First-principles data

Ta$_4$ZrVN$_6$ (P$\bar{6}$, No. 174); r2SCAN; volume: 11.3 Å³/atom